Relaxed structures from a DFT study of Te on O's site in ZnO (P63mc)

They can include metastable forms and reference structures, such as a clean host or a free molecule. Learned potentials proposed many of the starting structures, and made any amorphous part.

A periodic cell (O149TeZn150, charge +1, net moment 1 μB), relaxed in DD-r2SCAN (23.1% exact exchange):
300
Lattice="16.1289 0 0 -8.0644 13.968 0 0 0 15.5288" pbc="T T T"
Zn 6.464 1.87 0.007
Zn 9.665 1.87 0.006
Zn 12.865 1.881 0.05
Zn -3.239 7.457 0.006
Zn 0 7.462 0.008
Zn 3.238 7.457 0.006
Zn -4.839 10.228 0.007
Zn -1.611 10.245 0.005
Zn 1.61 10.245 0.005
Zn 4.838 10.229 0.006
Zn -3.215 13.031 0.008
Zn 0 13.034 0.005
Zn 3.215 13.031 0.007
Zn 3.266 1.882 0.053
Zn -1.649 4.681 0.051
Zn 1.649 4.681 0.051
Zn -6.448 12.993 0.052
Zn 6.449 12.994 0.05
O -0.001 1.863 1.962
O 3.229 1.863 2.01
O 6.454 1.866 1.971
O 9.674 1.866 1.97
O 12.9 1.862 2.007
O -1.615 4.659 2.008
O 1.614 4.659 2.008
O 4.844 4.66 1.956
O 8.064 4.657 1.96
O 11.284 4.66 1.955
O 6.452 7.449 1.96
O 9.676 7.449 1.96
O -3.231 7.451 1.971
O -0.001 7.456 1.972
O 3.23 7.451 1.971
O -4.84 10.239 1.971
O -1.614 10.243 1.971
O 1.613 10.243 1.971
O 4.839 10.239 1.97
O 8.064 10.237 1.955
O -6.45 13.034 2.01
O -3.221 13.034 1.972
O -0.001 13.037 1.971
O 3.22 13.034 1.971
O 6.449 13.035 2.007
Zn 1.607 0.934 2.607
Zn 4.855 0.923 2.592
Zn 8.064 0.93 2.59
Zn 11.273 0.923 2.59
Zn 14.521 0.935 2.608
Zn -0.001 3.719 2.607
Zn 3.245 3.736 2.592
Zn 6.455 3.73 2.584
Zn 9.673 3.73 2.584
Zn 12.883 3.736 2.59
Zn -1.614 6.537 2.591
Zn 1.613 6.537 2.591
Zn 4.844 6.519 2.584
Zn 8.064 6.519 2.578
Zn 11.284 6.519 2.584
Zn -3.225 9.313 2.59
Zn -0.001 9.318 2.592
Zn 3.224 9.313 2.589
Zn 6.453 9.307 2.584
Zn 9.674 9.307 2.584
Zn -4.823 12.096 2.592
Zn -1.608 12.103 2.592
Zn 1.607 12.103 2.592
Zn 4.823 12.096 2.59
Zn 8.064 12.083 2.591
O 8.064 6.519 4.547
O 1.603 0.936 4.596
O 4.851 0.923 4.556
O 8.064 0.929 4.556
O 11.276 0.923 4.554
O 14.523 0.936 4.596
O -0.001 3.715 4.596
O 3.241 3.734 4.553
O 6.452 3.726 4.552
O 9.675 3.726 4.552
O 12.887 3.734 4.551
O -1.613 6.534 4.555
O 1.612 6.534 4.555
O 4.84 6.519 4.552
O 11.288 6.519 4.552
O -3.225 9.313 4.556
O -0.001 9.316 4.558
O 3.223 9.313 4.556
O 6.451 9.31 4.552
O 9.676 9.31 4.552
O -4.826 12.098 4.556
O -1.61 12.104 4.558
O 1.609 12.104 4.558
O 4.824 12.098 4.554
O 8.064 12.088 4.552
Zn 3.252 1.873 5.139
Zn 12.875 1.874 5.137
Zn -1.637 4.674 5.138
Zn 1.635 4.674 5.138
Zn -6.448 13.009 5.139
Zn 6.446 13.008 5.137
Zn -0.001 1.863 5.22
Zn 6.458 1.867 5.172
Zn 9.669 1.867 5.171
Zn 4.851 4.664 5.18
Zn 8.064 4.659 5.169
Zn 11.276 4.664 5.18
Zn 6.454 7.448 5.169
Zn 9.674 7.448 5.169
Zn -3.234 7.454 5.171
Zn -0.001 7.459 5.177
Zn 3.232 7.454 5.171
Zn -4.84 10.235 5.172
Zn -1.613 10.244 5.175
Zn 1.612 10.244 5.174
Zn 4.838 10.235 5.171
Zn 8.064 10.228 5.18
Zn -3.218 13.032 5.178
Zn -0.001 13.037 5.175
Zn 3.217 13.032 5.177
O 3.268 1.883 7.111
O 6.459 1.869 7.14
O 9.667 1.869 7.139
O 12.856 1.884 7.108
O -1.654 4.685 7.109
O 1.652 4.685 7.109
O 4.845 4.66 7.147
O 8.063 4.659 7.137
O 11.282 4.661 7.147
O -0.001 7.45 7.146
O 6.453 7.448 7.137
O 9.674 7.448 7.137
O -3.237 7.455 7.139
O 3.235 7.454 7.139
O -4.841 10.233 7.14
O -1.612 10.244 7.144
O 1.61 10.244 7.143
O 4.839 10.232 7.139
O 8.064 10.235 7.147
O -6.448 12.99 7.111
O -3.227 13.037 7.147
O -0.001 13.035 7.143
O 3.225 13.037 7.146
O 6.446 12.987 7.108
O -0.002 1.863 7.274
Zn 1.722 0.868 7.63
Zn 14.401 0.866 7.624
Zn -0.001 3.855 7.626
Zn 4.864 0.93 7.76
Zn 8.063 0.929 7.754
Zn 11.262 0.929 7.759
Zn 3.238 3.733 7.764
Zn 6.457 3.729 7.76
Zn 9.67 3.729 7.759
Zn 12.889 3.733 7.764
Zn -1.626 6.543 7.76
Zn 1.624 6.543 7.759
Zn 4.845 6.522 7.76
Zn 8.064 6.519 7.756
Zn 11.283 6.522 7.76
Zn -3.224 9.314 7.754
Zn -0.001 9.316 7.761
Zn 3.222 9.313 7.754
Zn 6.451 9.305 7.759
Zn 9.676 9.305 7.76
Zn -4.825 12.084 7.76
Zn -1.611 12.104 7.762
Zn 1.609 12.104 7.761
Zn 4.822 12.083 7.759
Zn 8.063 12.09 7.764
Zn -0.007 1.863 9.528
O 1.667 0.899 9.625
O 14.451 0.895 9.616
O -0.001 3.795 9.62
O 4.846 0.927 9.727
O 8.063 0.927 9.721
O 11.279 0.926 9.727
O 3.21 3.717 9.738
O 6.448 3.728 9.729
O 9.679 3.728 9.729
O 12.917 3.717 9.738
O -1.614 6.529 9.727
O 1.612 6.529 9.727
O 4.839 6.514 9.729
O 8.064 6.519 9.724
O 11.288 6.514 9.729
O -3.223 9.315 9.721
O -0.001 9.314 9.732
O 3.221 9.314 9.721
O 6.455 9.313 9.729
O 9.672 9.313 9.729
O -4.832 12.101 9.727
O -1.613 12.105 9.732
O 1.61 12.105 9.731
O 4.828 12.1 9.727
O 8.064 12.123 9.738
Zn 6.458 1.867 10.336
Zn 9.667 1.867 10.335
Zn 8.063 4.659 10.343
Zn 11.292 4.655 10.35
Zn 6.453 7.448 10.343
Zn 9.674 7.448 10.343
Zn -3.234 7.456 10.335
Zn -0.001 7.456 10.348
Zn 3.233 7.455 10.335
Zn -4.839 10.235 10.336
Zn -1.615 10.243 10.342
Zn 1.613 10.243 10.342
Zn 4.837 10.233 10.335
Zn 8.064 10.247 10.35
Zn -3.222 13.034 10.349
Zn -0.001 13.038 10.342
Zn 3.219 13.034 10.348
Zn 3.238 1.856 10.353
Zn 12.887 1.855 10.351
Zn -1.615 4.672 10.352
Zn 1.613 4.672 10.351
Zn 4.835 4.655 10.35
Zn -6.44 13.029 10.353
Zn 6.437 13.028 10.35
Te -0.002 1.863 12.184
O 3.37 1.857 12.325
O 6.496 1.88 12.304
O 9.63 1.881 12.303
O 12.756 1.857 12.324
O 4.838 4.656 12.32
O 8.064 4.664 12.312
O 11.289 4.656 12.32
O -1.681 4.785 12.324
O 1.681 4.786 12.324
O 6.458 7.446 12.312
O 9.67 7.446 12.312
O -3.265 7.481 12.303
O -0.001 7.469 12.327
O 3.264 7.48 12.303
O -4.832 10.196 12.304
O -1.614 10.243 12.316
O 1.612 10.243 12.315
O 4.831 10.194 12.303
O 8.064 10.243 12.32
O -6.374 12.915 12.325
O 6.373 12.912 12.323
O -3.209 13.027 12.327
O -0.001 13.037 12.316
O 3.209 13.027 12.327
Zn 8.063 0.923 12.944
Zn 3.226 3.725 12.942
Zn 6.457 3.735 12.929
Zn 9.671 3.736 12.928
Zn 12.902 3.726 12.941
Zn 4.85 6.518 12.928
Zn 8.064 6.519 12.933
Zn 11.278 6.518 12.928
Zn -3.219 9.317 12.944
Zn -0.001 9.333 12.94
Zn 3.218 9.316 12.944
Zn 6.457 9.302 12.928
Zn 9.671 9.302 12.929
Zn -1.595 12.095 12.94
Zn 1.594 12.095 12.939
Zn 8.064 12.105 12.942
Zn 4.96 0.913 12.956
Zn 11.165 0.914 12.955
Zn -1.66 6.634 12.955
Zn 1.658 6.634 12.955
Zn -4.763 12.009 12.956
Zn 4.76 12.007 12.955
Zn 2.031 0.69 13.085
Zn 14.09 0.685 13.079
Zn 0.001 4.213 13.081
O 4.849 0.927 14.922
O 8.064 0.926 14.912
O 11.281 0.928 14.921
O 3.221 3.722 14.918
O 6.453 3.723 14.901
O 9.675 3.723 14.901
O 12.907 3.723 14.917
O -1.615 6.529 14.922
O 1.614 6.529 14.922
O 4.837 6.521 14.901
O 8.064 6.519 14.904
O 11.291 6.521 14.901
O -3.221 9.315 14.912
O 0 9.317 14.908
O 3.221 9.315 14.911
O 6.448 9.312 14.901
O 9.68 9.312 14.901
O -4.83 12.099 14.922
O -1.609 12.103 14.908
O 1.608 12.104 14.908
O 4.831 12.1 14.921
O 8.064 12.111 14.918
O 1.658 0.905 14.982
O 14.474 0.907 14.973
O 0 3.775 14.976
Zn 0.002 1.862 15.514
Zn 4.849 4.662 15.515
Zn 8.064 4.658 15.52
Zn 11.28 4.662 15.514
Zn 6.453 7.449 15.52
Zn 9.675 7.449 15.52
Zn 8.064 10.231 15.514

A periodic cell (O149TeZn150), relaxed in DD-r2SCAN (23.1% exact exchange):
300
Lattice="16.1289 0 0 -8.0644 13.968 0 0 0 15.5288" pbc="T T T"
Zn 3.277 1.886 0.049
Zn 6.466 1.871 0.005
Zn 9.661 1.871 0.005
Zn 12.851 1.886 0.049
Zn -1.659 4.689 0.049
Zn 1.658 4.689 0.049
Zn -3.241 7.459 0.005
Zn -0.001 7.46 0.003
Zn 3.24 7.459 0.005
Zn -4.839 10.226 0.005
Zn -1.612 10.244 0.006
Zn 1.61 10.244 0.006
Zn 4.837 10.226 0.005
Zn -6.446 12.981 0.049
Zn -3.217 13.032 0.003
Zn -0.001 13.035 0.006
Zn 3.216 13.032 0.003
Zn 6.445 12.981 0.049
O -0.001 1.863 1.93
O 3.245 1.869 2.009
O 6.459 1.867 1.971
O 9.669 1.867 1.971
O 12.882 1.869 2.009
O -1.629 4.67 2.009
O 1.628 4.67 2.009
O 4.852 4.664 1.951
O 8.064 4.658 1.963
O 11.276 4.664 1.951
O 6.453 7.449 1.963
O 9.675 7.449 1.963
O -3.235 7.454 1.971
O -0.001 7.46 1.969
O 3.233 7.454 1.971
O -4.84 10.234 1.971
O -1.614 10.243 1.974
O 1.613 10.243 1.974
O 4.838 10.234 1.971
O 8.064 10.228 1.951
O -6.447 13.017 2.009
O -3.218 13.032 1.969
O -0.001 13.038 1.974
O 3.216 13.032 1.969
O 6.446 13.017 2.009
Zn 1.607 0.934 2.558
Zn 4.859 0.921 2.59
Zn 8.064 0.931 2.594
Zn 11.269 0.921 2.59
Zn 14.521 0.934 2.558
Zn -0.001 3.719 2.558
Zn 3.25 3.739 2.586
Zn 6.454 3.73 2.586
Zn 9.673 3.73 2.586
Zn 12.878 3.739 2.586
Zn -1.615 6.542 2.59
Zn 1.614 6.542 2.59
Zn 4.844 6.519 2.586
Zn 8.064 6.519 2.582
Zn 11.284 6.519 2.586
Zn -3.226 9.313 2.594
Zn -0.001 9.318 2.594
Zn 3.224 9.312 2.594
Zn 6.453 9.307 2.586
Zn 9.674 9.307 2.586
Zn -4.82 12.093 2.59
Zn -1.608 12.103 2.594
Zn 1.607 12.103 2.594
Zn 4.819 12.093 2.59
Zn 8.064 12.077 2.586
O 1.613 0.931 4.547
O 14.514 0.931 4.547
O -0.001 3.726 4.547
O 3.246 3.737 4.544
O 12.882 3.737 4.544
O 8.064 12.082 4.544
O 4.858 0.92 4.552
O 8.064 0.93 4.56
O 11.27 0.92 4.552
O 6.453 3.727 4.555
O 9.674 3.727 4.555
O -1.614 6.541 4.552
O 1.613 6.541 4.552
O 4.841 6.52 4.555
O 8.064 6.519 4.552
O 11.287 6.52 4.555
O -3.225 9.313 4.56
O -0.001 9.317 4.561
O 3.224 9.313 4.56
O 6.451 9.309 4.555
O 9.676 9.309 4.555
O -4.82 12.094 4.552
O -1.609 12.103 4.561
O 1.608 12.103 4.561
O 4.818 12.094 4.552
Zn 3.246 1.87 5.118
Zn 12.882 1.87 5.118
Zn -1.63 4.67 5.118
Zn 1.629 4.67 5.118
Zn -6.448 13.015 5.118
Zn 6.447 13.015 5.118
Zn -0.001 1.863 5.15
Zn 6.456 1.867 5.178
Zn 9.672 1.867 5.178
Zn 4.848 4.662 5.186
Zn 8.064 4.658 5.175
Zn 11.279 4.662 5.186
Zn 6.453 7.449 5.175
Zn 9.675 7.449 5.175
Zn -3.233 7.452 5.178
Zn -0.001 7.457 5.181
Zn 3.231 7.452 5.178
Zn -4.841 10.237 5.178
Zn -1.614 10.243 5.179
Zn 1.612 10.243 5.179
Zn 4.839 10.237 5.178
Zn 8.064 10.232 5.186
Zn -3.22 13.033 5.181
Zn -0.001 13.037 5.179
Zn 3.219 13.033 5.181
O 3.268 1.884 7.083
O 6.458 1.867 7.144
O 9.67 1.867 7.144
O 12.86 1.884 7.083
O -1.653 4.682 7.083
O 1.652 4.682 7.083
O 8.064 4.658 7.143
O -0.001 7.449 7.148
O 6.452 7.449 7.143
O 9.675 7.449 7.143
O -3.234 7.453 7.144
O 3.232 7.453 7.144
O -4.84 10.235 7.144
O -1.612 10.244 7.147
O 1.61 10.244 7.147
O 4.839 10.235 7.144
O -6.45 12.989 7.083
O -3.227 13.037 7.148
O -0.001 13.035 7.147
O 3.226 13.037 7.148
O 6.448 12.989 7.083
O -0.001 1.863 7.154
O 4.843 4.659 7.151
O 11.284 4.659 7.151
O 8.064 10.237 7.151
Zn 1.683 0.89 7.596
Zn 14.444 0.89 7.596
Zn -0.001 3.807 7.596
Zn 4.845 0.935 7.76
Zn 8.064 0.93 7.759
Zn 11.282 0.935 7.76
Zn 3.225 3.725 7.758
Zn 6.453 3.727 7.765
Zn 9.674 3.727 7.765
Zn 12.903 3.725 7.758
Zn -1.62 6.523 7.76
Zn 1.619 6.523 7.76
Zn 4.841 6.519 7.765
Zn 8.064 6.519 7.761
Zn 11.286 6.519 7.765
Zn -3.225 9.313 7.759
Zn -0.001 9.312 7.765
Zn 3.224 9.313 7.759
Zn 6.452 9.309 7.765
Zn 9.676 9.309 7.765
Zn -4.838 12.098 7.76
Zn -1.614 12.106 7.765
Zn 1.613 12.106 7.765
Zn 4.837 12.098 7.76
Zn 8.064 12.106 7.758
O 1.696 0.883 9.549
O 14.431 0.883 9.549
O -0.001 3.822 9.549
O 4.846 0.929 9.726
O 8.064 0.929 9.725
O 11.281 0.929 9.726
Zn -0.001 1.863 9.723
O 3.206 3.714 9.733
O 6.447 3.73 9.733
O 9.68 3.73 9.733
O 12.922 3.714 9.733
O -1.616 6.527 9.726
O 1.615 6.527 9.726
O 4.841 6.513 9.733
O 8.064 6.519 9.728
O 11.287 6.513 9.733
O -3.224 9.313 9.725
O -0.001 9.314 9.734
O 3.223 9.313 9.725
O 6.457 9.313 9.733
O 9.67 9.313 9.733
O -4.833 12.1 9.726
O -1.612 12.105 9.734
O 1.611 12.105 9.734
O 4.832 12.1 9.726
O 8.064 12.128 9.733
Zn 3.209 1.842 10.346
Zn 12.918 1.842 10.346
Zn 6.453 1.866 10.337
Zn 9.674 1.866 10.337
Zn 4.822 4.647 10.35
Zn 11.305 4.647 10.35
Zn -1.588 4.653 10.346
Zn 1.587 4.653 10.346
Zn 8.064 4.658 10.347
Zn -0.001 7.448 10.344
Zn 6.453 7.449 10.347
Zn 9.675 7.449 10.347
Zn -3.23 7.45 10.337
Zn 3.229 7.45 10.337
Zn -4.841 10.24 10.337
Zn -1.615 10.242 10.344
Zn 1.614 10.242 10.344
Zn 4.839 10.24 10.337
Zn 8.064 10.261 10.35
Zn -3.228 13.038 10.344
Zn -0.001 13.039 10.344
Zn 3.226 13.038 10.344
Zn -6.442 13.061 10.346
Zn 6.441 13.061 10.346
Te -0.001 1.862 12.219
O 3.369 1.849 12.32
O 12.758 1.849 12.32
O 6.496 1.879 12.305
O 9.631 1.879 12.305
O 4.834 4.654 12.321
O 8.064 4.664 12.316
O 11.294 4.654 12.321
O -1.673 4.788 12.32
O 1.672 4.788 12.32
O 6.458 7.446 12.316
O 9.67 7.446 12.316
O -3.263 7.481 12.305
O -0.001 7.476 12.324
O 3.262 7.481 12.305
O -4.831 10.196 12.305
O -1.613 10.244 12.317
O 1.612 10.244 12.317
O 4.829 10.196 12.305
O 8.064 10.248 12.321
O -6.368 12.919 12.32
O 6.367 12.919 12.32
O -3.204 13.024 12.324
O -0.001 13.036 12.317
O 3.202 13.024 12.324
Zn 4.95 0.913 12.949
Zn 8.064 0.923 12.943
Zn 11.177 0.913 12.949
Zn 3.207 3.715 12.927
Zn 6.452 3.734 12.926
Zn 9.676 3.734 12.926
Zn 12.92 3.715 12.927
Zn 4.846 6.515 12.926
Zn 8.064 6.519 12.935
Zn 11.281 6.515 12.926
Zn -1.653 6.625 12.949
Zn 1.652 6.625 12.949
Zn -3.22 9.316 12.943
Zn -0.001 9.333 12.941
Zn 3.218 9.316 12.943
Zn 6.458 9.307 12.926
Zn 9.669 9.307 12.926
Zn -4.767 12.018 12.949
Zn 4.766 12.018 12.949
Zn -1.596 12.095 12.941
Zn 1.594 12.095 12.941
Zn 8.064 12.126 12.927
Zn 1.989 0.714 13.109
Zn 14.139 0.714 13.109
Zn -0.001 4.16 13.109
O 4.86 0.926 14.919
O 8.064 0.924 14.912
O 11.267 0.926 14.919
O 3.227 3.726 14.911
O 6.456 3.724 14.901
O 9.672 3.724 14.901
O 12.9 3.726 14.911
O -1.62 6.54 14.919
O 1.619 6.54 14.919
O 4.839 6.523 14.901
O 8.064 6.519 14.907
O 11.288 6.523 14.901
O -3.22 9.316 14.912
O -0.001 9.319 14.91
O 3.219 9.316 14.912
O 6.447 9.309 14.901
O 9.68 9.309 14.901
O -4.824 12.089 14.919
O -1.607 12.102 14.91
O 1.606 12.102 14.91
O 4.822 12.089 14.919
O 8.064 12.103 14.911
O 1.686 0.889 15.034
O 14.441 0.889 15.034
O -0.001 3.811 15.034
Zn -0.001 1.863 15.451
Zn 4.849 4.663 15.509
Zn 8.064 4.659 15.522
Zn 11.279 4.663 15.509
Zn 6.453 7.449 15.522
Zn 9.675 7.449 15.522
Zn 8.064 10.231 15.509

A periodic cell (O149TeZn150, charge +1, net moment 1 μB), relaxed in r2SCAN:
300
Lattice="16.1778 0 0 -8.0889 14.0103 0 0 0 15.6339" pbc="T T T"
Zn 6.489 1.874 0.011
Zn 9.698 1.874 0.005
Zn -3.245 7.477 0.005
Zn 0 7.484 0.005
Zn 3.25 7.48 0.007
Zn -4.85 10.256 0.011
Zn -1.617 10.276 0.007
Zn 1.614 10.277 0.006
Zn 4.853 10.257 0.007
Zn -3.228 13.072 0.014
Zn -0.001 13.075 0.007
Zn 3.225 13.07 0.005
Zn 3.297 1.896 0.08
Zn 12.903 1.888 0.054
Zn -1.654 4.695 0.054
Zn 1.666 4.699 0.061
Zn -6.465 13.009 0.08
Zn 6.471 13.02 0.061
O 0.001 1.867 1.964
O 3.25 1.872 2.039
O 6.475 1.87 1.982
O 9.703 1.871 1.976
O 12.935 1.868 2.015
O -1.621 4.676 2.015
O 1.626 4.676 2.022
O 4.863 4.675 1.966
O 8.09 4.67 1.972
O 11.317 4.674 1.962
O -3.24 7.473 1.976
O -0.001 7.48 1.976
O 3.242 7.474 1.978
O 6.474 7.471 1.97
O 9.707 7.471 1.972
O -4.853 10.269 1.982
O -1.62 10.275 1.98
O 1.617 10.275 1.979
O 4.855 10.268 1.978
O 8.089 10.263 1.966
O -6.468 13.061 2.039
O -3.232 13.074 1.985
O -0.001 13.078 1.98
O 3.228 13.073 1.975
O 6.47 13.066 2.021
Zn 1.614 0.936 2.616
Zn 4.875 0.923 2.627
Zn 8.091 0.933 2.612
Zn 11.306 0.924 2.609
Zn 14.567 0.937 2.614
Zn 0.001 3.728 2.614
Zn 6.476 3.74 2.607
Zn 9.705 3.739 2.606
Zn 12.922 3.748 2.607
Zn 3.26 3.751 2.622
Zn 4.86 6.54 2.606
Zn 8.09 6.537 2.6
Zn 11.32 6.538 2.606
Zn -1.618 6.559 2.609
Zn 1.618 6.562 2.609
Zn -3.234 9.339 2.612
Zn -0.001 9.347 2.611
Zn 3.234 9.341 2.609
Zn 6.473 9.333 2.606
Zn 9.706 9.334 2.607
Zn -4.833 12.128 2.626
Zn -1.613 12.139 2.614
Zn 1.612 12.14 2.611
Zn 4.833 12.13 2.609
Zn 8.088 12.113 2.622
O 1.611 0.938 4.61
O 4.865 0.926 4.597
O 8.086 0.933 4.586
O 11.305 0.924 4.578
O 14.561 0.936 4.604
O -0.002 3.734 4.604
O 3.254 3.744 4.588
O 6.473 3.737 4.582
O 9.705 3.737 4.581
O 12.922 3.747 4.572
O 4.855 6.539 4.58
O 8.089 6.538 4.577
O 11.323 6.539 4.581
O -1.619 6.56 4.578
O 1.616 6.56 4.579
O -3.236 9.342 4.586
O -0.002 9.346 4.584
O 3.232 9.342 4.582
O 6.471 9.338 4.58
O 9.706 9.338 4.582
O -4.841 12.135 4.597
O -1.617 12.142 4.588
O 1.611 12.141 4.584
O 4.833 12.132 4.578
O 8.091 12.122 4.588
Zn -0.003 1.87 5.232
Zn 3.253 1.876 5.186
Zn 6.477 1.874 5.217
Zn 9.699 1.872 5.214
Zn 12.913 1.879 5.164
Zn -1.642 4.69 5.164
Zn 1.638 4.691 5.165
Zn 4.867 4.679 5.224
Zn 8.089 4.673 5.209
Zn 11.312 4.677 5.221
Zn -3.243 7.477 5.213
Zn -0.002 7.483 5.216
Zn 3.242 7.477 5.21
Zn 6.473 7.471 5.208
Zn 9.704 7.47 5.209
Zn -4.856 10.266 5.217
Zn -1.619 10.275 5.214
Zn 1.616 10.275 5.211
Zn 4.852 10.266 5.21
Zn 8.088 10.258 5.224
Zn 6.463 13.048 5.165
Zn -6.469 13.057 5.186
Zn -3.228 13.072 5.226
Zn -0.002 13.077 5.214
Zn 3.225 13.072 5.216
O 12.887 1.894 7.138
O -1.668 4.704 7.138
O 1.663 4.704 7.139
O 6.464 13.019 7.139
O 3.262 1.886 7.168
O 6.473 1.874 7.193
O 9.694 1.873 7.188
O 4.859 4.674 7.197
O 8.088 4.672 7.185
O 11.316 4.675 7.195
O -3.247 7.48 7.188
O -0.003 7.474 7.191
O 3.244 7.478 7.184
O 6.473 7.471 7.183
O 9.704 7.472 7.185
O -4.858 10.269 7.193
O -1.619 10.277 7.19
O 1.613 10.277 7.187
O 4.852 10.263 7.184
O 8.088 10.267 7.197
O -6.473 13.044 7.167
O -3.239 13.078 7.201
O -0.004 13.076 7.19
O 3.232 13.078 7.191
O -0.011 1.874 7.263
Zn 14.457 0.876 7.645
Zn -0.002 3.853 7.646
Zn 1.684 0.895 7.701
Zn 4.866 0.936 7.819
Zn 8.085 0.932 7.812
Zn 11.302 0.934 7.816
Zn 3.241 3.746 7.819
Zn 6.476 3.741 7.818
Zn 9.7 3.74 7.816
Zn 12.933 3.741 7.816
Zn 4.857 6.543 7.815
Zn 8.088 6.538 7.811
Zn 11.318 6.541 7.816
Zn -1.629 6.557 7.816
Zn 1.626 6.559 7.812
Zn -3.236 9.345 7.812
Zn -0.002 9.344 7.816
Zn 3.23 9.343 7.808
Zn 6.469 9.334 7.815
Zn 9.704 9.333 7.818
Zn -4.849 12.13 7.818
Zn -1.618 12.142 7.819
Zn 1.613 12.142 7.816
Zn 4.839 12.124 7.812
Zn 8.083 12.132 7.819
O 14.458 0.874 9.621
O 0 3.852 9.622
O 1.646 0.918 9.704
Zn -0.063 1.903 9.711
O 4.85 0.934 9.798
O 8.082 0.932 9.789
O 11.309 0.931 9.794
O 3.219 3.73 9.803
O 6.467 3.741 9.796
O 9.71 3.74 9.794
O 12.962 3.725 9.802
O 4.855 6.535 9.792
O 8.089 6.538 9.787
O 11.322 6.533 9.794
O -1.623 6.553 9.793
O 1.62 6.557 9.786
O -3.238 9.347 9.788
O -0.004 9.346 9.794
O 3.228 9.344 9.783
O 6.475 9.34 9.792
O 9.7 9.341 9.795
O -4.855 12.145 9.797
O -1.622 12.145 9.797
O 1.61 12.143 9.794
O 4.837 12.131 9.786
O 8.086 12.159 9.803
Zn 12.939 1.849 10.409
Zn 3.234 1.863 10.421
Zn 6.472 1.874 10.408
Zn 9.694 1.873 10.406
Zn -1.603 4.682 10.41
Zn 1.605 4.687 10.408
Zn 4.846 4.67 10.421
Zn 8.089 4.674 10.415
Zn 11.333 4.665 10.416
Zn -3.246 7.48 10.406
Zn 0 7.48 10.415
Zn 3.243 7.479 10.406
Zn 6.474 7.47 10.415
Zn 9.703 7.47 10.415
Zn -4.858 10.271 10.408
Zn -1.622 10.276 10.415
Zn 1.617 10.275 10.413
Zn 4.851 10.263 10.406
Zn 8.086 10.28 10.421
Zn -6.468 13.08 10.421
Zn -3.235 13.076 10.422
Zn -0.004 13.078 10.415
Zn 3.229 13.072 10.414
Zn 6.45 13.078 10.408
Te 0.003 1.864 12.27
O 12.849 1.85 12.405
O 3.337 1.857 12.411
O 6.505 1.884 12.386
O 9.675 1.883 12.385
O 4.856 4.666 12.4
O 8.094 4.675 12.393
O 11.337 4.663 12.397
O -1.649 4.76 12.405
O 1.699 4.809 12.392
O -3.264 7.492 12.385
O -0.002 7.492 12.402
O 3.279 7.505 12.382
O 6.482 7.465 12.392
O 9.705 7.465 12.393
O -4.85 10.236 12.386
O 4.846 10.219 12.381
O -1.624 10.278 12.396
O 1.614 10.276 12.394
O 8.093 10.273 12.4
O 6.39 12.934 12.392
O -6.41 12.992 12.41
O -3.227 13.072 12.407
O -0.006 13.08 12.396
O 3.217 13.068 12.402
Zn 4.956 0.921 13.043
Zn 8.09 0.929 13.031
Zn 11.224 0.917 13.037
Zn 3.237 3.74 13.031
Zn 6.48 3.748 13.021
Zn 9.707 3.747 13.018
Zn 12.949 3.732 13.03
Zn 4.867 6.536 13.017
Zn 8.092 6.536 13.025
Zn 11.315 6.532 13.018
Zn -1.653 6.633 13.037
Zn 1.665 6.662 13.041
Zn -3.231 9.341 13.031
Zn 3.224 9.346 13.033
Zn 6.479 9.328 13.017
Zn 9.701 9.326 13.021
Zn -0.005 9.363 13.028
Zn 4.769 12.037 13.041
Zn -4.79 12.059 13.043
Zn -1.607 12.136 13.032
Zn 1.596 12.135 13.028
Zn 8.086 12.138 13.031
Zn 14.167 0.654 13.195
Zn 0.044 4.211 13.194
Zn 2.01 0.706 13.256
O 4.869 0.932 15.017
O 8.092 0.929 15.005
O 11.319 0.931 15.01
O 3.237 3.734 15.014
O 6.477 3.733 15
O 9.708 3.733 14.996
O 12.949 3.732 15.009
O -1.618 6.545 15.01
O 1.621 6.549 15.015
O 4.854 6.541 14.997
O 8.092 6.536 15.002
O 11.328 6.538 14.996
O -3.23 9.34 15.005
O -0.002 9.346 15.003
O 3.229 9.344 15.008
O 6.469 9.338 14.997
O 9.712 9.336 15
O -4.843 12.13 15.017
O -1.616 12.142 15.007
O 1.612 12.141 15.003
O 4.846 12.134 15.015
O 8.092 12.142 15.014
O 14.514 0.901 15.093
O 0.006 3.792 15.095
O 1.691 0.892 15.156
Zn 0.013 1.861 15.606
Zn 4.869 4.678 15.624
Zn 8.093 4.671 15.631
Zn 11.316 4.675 15.622
Zn 6.475 7.47 15.628
Zn 9.708 7.468 15.63
Zn 8.09 10.257 15.624
